Calculated properties

DFT-r2SCAN predicts that P in place of Si at the coincidence-lattice heterointerface of C54 TiSi₂(001) and Ta-terminated WC-type TaN(0001) (one solute atom per 1.38 nm², matched at 7:19 surface cells, rotated by 4.2°, TaN strained by -1.2% and -1.8%, with a the shortest axis and c the longest) (remark: this method missed its lab check; an idealized interface, with no sites tried inside the TaN; the host has moments that may be an artifact; the conductor would break within itself first) has a solute-induced change in the work of separation per solute atom in the Rice-Wang model, solute on the TiSi₂ side after fracture (negative = embrittling) of 0.13 eV and a shift in the work of separation per unit interface area due to segregation, for cleavage leaving the solute on TiSi₂ of 0.02 J m⁻². DFT-PBEsol gives Nd-substituted polar orthorhombic ZrO₂ with Nd on 6.25% of cation sites and 1.56% of the O sites vacant to compensate it ((111) film at -2% biaxial strain, one quasi-random Zr30Nd2O63 cell) (remark: not checked against measurements) an a-axis length of 5.229 Å, a lattice constant b of 5.055 Å and a c of 5.102 Å. DFT-HSE06 gives interstitial H near the interface of Al2O3 on cation-terminated In0.5Ga0.5As(001) (0.6 Å into the amorphous Al2O3 from interface 1, the upper cation-terminated (001) face of In0.5Ga0.5As against Al2O3, bonded to 1 O at charge +1, bonded to 1 O at charge -1) (remark: one site in one model; one charge is only metastable; the H stays a proton, with its electrons on the stack's own atoms; not converged with the cell's size; this method missed its lab check) a Fermi level position above the In₀.₅Ga₀.₅As VBM where the stable charge state changes between +1 and 0 of 1.71 eV, a thermodynamic transition level (+1/0), energy below the conduction band edge of In₀.₅Ga₀.₅As of -1.19 eV, a thermodynamic transition level ε(+1/0) relative to the valence band maximum of amorphous Al₂O₃ of 4.05 eV and a separation between the amorphous Al₂O₃ conduction-band edge and the +1/0 trap level, E_C − E_t of 1.39 eV. binary-encounter-Bethe (BEB) theory on G0W0 levels//ωB97X-D3(BJ) gives gaseous PCl4 (name: phosphorus tetrachloride) (remark: this method missed its lab check) a peak total electron-impact ionisation cross-section of 16.8 Å². r2SCAN+rVV10 predicts that the removal of one surface atom as H2O(g) on initially clean, siloxane-terminated α-quartz SiO₂(0001) surface after adsorption of 7.0 HBr molecules per nm² (1.44 nm² cell) (remark: not checked against measurements; a rebuilt layer, which a real surface needn't reach; an upper bound) has a lowest-energy removal cost among the sites examined, any ligands taken off the surface of 1.04 eV. DFT-r2SCAN predicts that an O atom (bonded to 2 Ga and 2 Zn; 3.79 Å from the defect) at an O vacancy with one H 3.8 Å away (charge -1; as H on metal; the missing O was bonded to 3 Ga; the metals nearest to the vacant site are Ga at 1.4 Å, In at 2.1 Å, Zn at 2.4 Å, Ga at 3.3 Å and Ga at 3.4 Å) in amorphous mixed oxide of indium, gallium and zinc in the atomic proportions 1:3:2 (remark: not checked against measurements; a learned potential made the glass; metals trap two of the electrons, and in HSE06 such forms are almost never as stable as charge +1; without the cell's charged background, about 0.2 eV higher per unit of positive charge; with the core hole its sign may differ) has an initial-state O 1s core-level binding energy shift relative to the O average in the defect-free film of 0.49 eV and an initial-state contribution to the O 1s binding energy shift, referenced to the same atom with no defect present of -0.26 eV. DD-r2SCAN + one-dimensional multiphonon theory with HSE06 coupling predicts that a substitutional Sb dopant adjacent to C in an interstitial position in diamond cubic silicon (Fd3̄m) (net spin 1 μB at charge 0 and 0 μB at charge -1) (remark: such values missed their lab check badly, and real capture can be far faster) has an electron capture cross-section σ_n at room temperature via direct multiphonon emission, defect charge q = 0 before capture of 2.4e-14 cm². DFT-r2SCAN predicts that Nb on the Hf site adjacent to Si on the Hf site in monoclinic hafnium oxide (P2₁/c) (net spin 0 μB at charge +1 and 1 μB at charge 0) (remark: such values missed their lab check) has an E_rel (q = +1, from the q = 0 geometry) of 0.83 eV, an electron–phonon coupling strength (Huang–Rhys factor) in charge state +1, from the geometry of charge state 0 of 14, an effective phonon frequency ħΩ for charge state +1 in the +1/0 configuration coordinate diagram of 50 meV, an E_rel (q = 0, from the q = +1 geometry) of 0.80 eV, an electron–phonon coupling strength (Huang–Rhys factor) in charge state 0, from the geometry of charge state +1 of 14 and an effective phonon frequency ħΩ for charge state 0 in the +1/0 configuration coordinate diagram of 48 meV. DFT-HSE06 predicts that N on the O site adjacent to the Y vacancy in cubic yttrium oxide (charge -3, spin 1/2, on the Y site with 6 O at a mean 2.28 Å, about C1 symmetry, nucleus: O with 4 Y at 2.27 to 2.29 Å, 3.15 Å from the atom with the most spin) has a smallest-magnitude principal value of the ¹⁷O hyperfine tensor of -0.47 MHz, an intermediate-magnitude principal value of the ¹⁷O hyperfine tensor of -0.70 MHz, a ¹⁷O principal hyperfine coupling constant (largest in magnitude) of -4.08 MHz and a core spin-polarisation contribution to A_iso(¹⁷O) of 0.76 MHz. HISS predicts that C on the Si site adjacent to C on the Si site in beta-silicon nitride (P6₃/m) (net spin 0 μB at charge -2 and 1 μB at charge -3, in a metastable form at charge -2) (remark: it has rearranged away from the named sites; one charge is never the lowest (negative U); this method missed its lab check) has an ε(-2/-3) − E_v of 3.79 eV and an E_c − ε(-2/-3) of 2.84 eV. TASK gives interstitial Zn near the interface of amorphous SiO2 on amorphous InGaZnO4 (model 2) (0.7 Å into the amorphous SiO2 from interface 1, bonded to 4 O at charge +2, bonded to 4 O at charge 0) (remark: one site in one model; includes a wider rearrangement of the stack; not converged with the cell's size; the same calculation in HSE06 missed its lab check) a U_eff (q = +1) of -0.19 eV. RPBE on r2SCAN geometries predicts that interstitial Mg in Mo2C (Pbcn) (remark: not checked against measurements) has a solution energy of Mg relative to bulk Mg of 5.69 eV.